Calculated properties

compound & symmetry & case & theory & work function [eV] \\
\hline
(0001)-oriented Mg$_{4}$PdZn$_{2}$ surface & #166 & 21.6 Å slab & HISS & 3.34 \\
Y$_{3}$C & - & (11-20) film, ≈7 Å thick, Y → La substitution at the outermost Y sites & HISS+SOC & 2.47 \\
(100)-oriented MoMn$_{2}$B$_{4}$ surface & #71 & 4.5 Å slab & GGA-PBEsol & 4.99 \\
BaNiSi & - & (001) film, about 8 Å thick (on the ordered crystal's own axes) & BEEF-vdW & 4.19 \\
(10$\bar{1}$0)-oriented Y$_{3}$Au$_{5}$ surface & #189 & 6.3 Å slab & r²SCAN & 3.55 \\
Zr3Ta2C5 & - & (100) film, about 14 Å thick ({211} on the underlying cubic axes), with Cr for the outermost Ta & GGA-PBEsol & 5.07 \\
(010)-oriented Ta$_{3}$W$_{2}$Mo$_{3}$ surface & #71 & 4.5 Å slab & HSE & 4.66 \\
(100)-oriented VPt$_{2}$Pd$_{6}$ surface & #69 & 7.7 Å slab & r²SCAN & 4.93 \\
(001)-oriented LaAgCu surface & #12 & 11.5 Å slab & r²SCAN & 3.68 \\
(110)-oriented Zr$_{5}$Ti$_{4}$Ir$_{4}$ surface & #87 & 22.4 Å slab & r2SCAN+SOC & 3.45 \\
Ta3Mo5 & I4mm & (100) surface, 11.2 Å film & BEEF-vdW & 4.71 \\
(110)-oriented Sc$_{3}$CoZn$_{2}$ surface & #123 & 9.0 Å slab & BEEF-vdW & 3.81 \\
(10$\bar{1}$0)-oriented Mn$_{3}$Cu$_{4}$Ge$_{2}$ surface & #189 & 17.9 Å slab & r2SCAN+rVV10 & 4.41 \\
Ti3CrRu4 & P4/mmm & (110) surface, 6.4 Å film & GGA-PBEsol & 4.67 \\
Ti3Co2Cu & P4/mmm & (110) surface, 8.3 Å film & SOGGA & 3.99 \\
(10$\bar{1}$0)-oriented W$_{5}$Mo$_{3}$ surface & #155 & 8.2 Å slab & r2SCAN+SOC & 4.44 \\
TiRuRhZn & - & (110) film, ≈9 Å thick, Rh → Ir substitution at the outermost Rh sites & HISS+SOC & 4.72 \\
(11$\bar{2}$0)-oriented CoPdNi$_{2}$ surface & #156 & 7.7 Å slab & HISS & 4.43 \\
TiNbCN & C2/m & (100) surface, 8.7 Å film & vdW-DF3-opt1 & 3.54 \\
Ti2TaNb3 & P-1 & (010) surface, 16.0 Å film & GGA-PBEsol & 3.74 \\
Pt8Pd & - & (110) film, about 12 Å thick ({100} on the underlying cubic axes), with Ir for the outermost Pt & HSE12s & 6.08 \\
(001)-oriented MgYPd surface & #62 & 12.8 Å slab & r²SCAN & 3.09 \\
YScAu2Ga2 & - & (11-20) film, about 9 Å thick, with Cu for the outermost Au & HISS+SOC & 4.16 \\
(100)-oriented CoZnSn surface & #40 & 10.3 Å slab & r²SCAN & 4.55 \\